the (100) zircon-type lutetium orthovanadate surface (O-terminated, with LuVO$_{2}$ beneath) was studied in r2SCAN, where its filled surface-state level above E$_{v}$ equals 0.39 eV and its average surface stress (f$_{xx}$ + f$_{yy}$)/2 (positive in tension) equals 1.7 N/m. Within r2SCAN, the (11-1) Sn$_{3}$(P$_{2}$O$_{7}$)$_{2}$ surface in P2$_{1}$/c (O-terminated, with SnO, P and SnO beneath) is found to have a filled surface-state level above E$_{v}$ of 0.22 eV, an empty surface state depth below E$_{C}$ of 0.74 eV and an average surface stress (f$_{xx}$ + f$_{yy}$)/2 (positive in tension) of 0.6 N/m. The (101) surface of SrGe2B2O8 in Pnma (ending in 2 O over Sr) was studied in r2SCAN, where its filled surface-state level above E$_{v}$ equals 0.58 eV and its average surface stress (f$_{xx}$ + f$_{yy}$)/2 (positive in tension) equals -0.2 N/m. The (10-1) surface of Ca3TeO6 in P21/c (ending in O over O, O and Ca) was studied in r2SCAN, where its filled surface-state level above E$_{v}$ equals 1.14 eV, its empty surface state depth below E$_{C}$ equals 1.05 eV and its average surface stress (f$_{xx}$ + f$_{yy}$)/2 (positive in tension) equals 2.1 N/m. The (010) surface of Bi$_{2}$CoO$_{3}$(SO$_{4}$) in Pbcm (BiO-terminated, with 2 O beneath) was studied in r2SCAN+U+rVV10, where its filled surface-state level above E$_{v}$ equals 0.44 eV, its empty surface state depth below E$_{C}$ equals 0.45 eV and its average surface stress (f$_{xx}$ + f$_{yy}$)/2 (positive in tension) equals -0.5 N/m. A (100) slab of double perovskite Ba2MgO6U (top layer a half layer of Ba2O2, then MgUO4) was studied in r2SCAN, where its filled surface-state level above E$_{v}$ equals 0.20 eV and its average surface stress (f$_{xx}$ + f$_{yy}$)/2 (positive in tension) equals 1.0 N/m. Within r2SCAN, the (110) CaMgB$_{14}$ surface in Imma (terminated by half a plane of Mg, with 2 B beneath) is found to have a filled surface-state level above E$_{v}$ of 0.79 eV, an empty surface state depth below E$_{C}$ of 0.32 eV and an average surface stress (f$_{xx}$ + f$_{yy}$)/2 (positive in tension) of 0.6 N/m. Within r2SCAN+rVV10, the (110) Y$_{2}$MgSe$_{4}$ spinel surface (terminated by half a plane of YSe$_{2}$, with YMgSe$_{2}$ beneath) is found to have a filled surface-state level above E$_{v}$ of 0.63 eV and an average surface stress (f$_{xx}$ + f$_{yy}$)/2 (positive in tension) of -0.2 N/m. the (010) C$_{2}$H$_{6}$K$_{3}$O$_{8}$P surface in P-1 (terminated by half a plane of K, with H beneath) was studied in r2SCAN+rVV10, where its filled surface-state level above E$_{v}$ equals 0.15 eV and its average surface stress (f$_{xx}$ + f$_{yy}$)/2 (positive in tension) equals 0.0 N/m. the (010) Ba$_{2}$ZnSi$_{2}$O$_{7}$ surface in C2/c (terminated by 2 Ba, with 2 O beneath) was studied in r2SCAN, where its filled surface-state level above E$_{v}$ equals 0.16 eV and its average surface stress (f$_{xx}$ + f$_{yy}$)/2 (positive in tension) equals 0.1 N/m. Within r2SCAN+U, the (11-20) surface of 2H-AgCoO2 in P63/mmc (ending in AgCoO2 over AgCoO2) is found to have a filled surface-state level above E$_{v}$ of 0.22 eV, an empty surface state depth below E$_{C}$ of 0.33 eV and an average surface stress (f$_{xx}$ + f$_{yy}$)/2 (positive in tension) of 0.6 N/m. Within r2SCAN, the (210) PtSnTe surface in P2$_{1}$3 (Te-terminated, with Pt beneath) is found to have a filled surface-state level above E$_{v}$ of 0.16 eV and an average surface stress (f$_{xx}$ + f$_{yy}$)/2 (positive in tension) of 0.2 N/m.